| Crystal | Space group | Method | Remark | Mixing energy relative to ZrMn2 and HfMn2 in the P63/mmc structure [meV/atom] |
|---|---|---|---|---|
| Hf3ZrMn8 | P3m1 | GGA-PBEsol | doubtful: the cells may be in different spin or electronic states, so their differences needn't come from the stated change | 0.854 |
| ordered Hf0.5Zr0.5Mn2 | P6_3mc | GGA-PBE | doubtful: it includes the strain energy of another functional's geometry | 0.622 |
| ordered Hf0.25Zr0.75Mn2 | P3m1 | GGA-PBE | doubtful: it includes the strain energy of another functional's geometry | 0.485 |